DFT results

Task: estimate the HISS result for hydrogen interstitial (H_i) in amorphous Ga-Zn oxide with Ga:Zn = 1:2 (remark: a learned potential made the glass; not checked against measurements; in r2SCAN it would probably ionise first at some sites; a larger cell would probably lower r2SCAN's barrier at some sites).
Answer: standard deviation over sites of the lowest single-hop barrier (charge -1, from H on metal to a hydroxyl) 0.43 eV